Simulation summary

crystal  symmetry  functional  remark  bulk modulus [GPa]  experimental value
ordered MgSiP₀.₅Sb₁.₅  C2  SevenNet-l3i5 (machine-learned potential)  -  49  -
Y₂Zn₆Sn intermetallic  P3̄m1  PET-MAD-S 1.6 (machine-learned potential)  -  74  -
zinc indium gallium selenide ZnInGaSe₄  I4̄  N12  -  37  -
ScZrSi₂Bi₂  P4mm  GGA-PBEsol  -  87  -
yttrium silver tin sulfide YAgSn₂S₄  P2/m  PET-OMat-S (machine-learned potential)  -  59  -
CuAlSeS  Cm  SevenNet-0 (machine-learned potential)  -  67  -
CoNi3Pt2  P3m1  EAM (force field)  -  181  -
magnesium indium aluminum oxide MgInAlO₄  R3m  MACE-MPA-0 (machine-learned potential)  -  154  -
HfMoGa intermetallic  Imma  PET-MAD-S 1.6 (machine-learned potential)  -  144  -
strontium disilicide  P3̄m1  GGA-PBEsol  -  59  SrSi2 (SrSi2 type, P4332): bulk modulus = 50.3 GPa
Ba4AsBiO  I4mm  GGA-PBEsol  -  36  -
YScIn₆ intermetallic  P4/mmm  GGA-PBEsol  -  65  -
Mg2CuInS4  I-42m  PET-OMat-S (machine-learned potential)  -  60  -
La2SbSe  P4/mmm  DFT-LDA  -  71  -
BaTiAs2O8  P-3  GGA-PBEsol  -  42  -
TaAu₅ intermetallic  Cmmm  MACE-MPA-0 (machine-learned potential)  doubtful: it relaxed to a cell whose proportions differ from the given one's by over 8%  151  -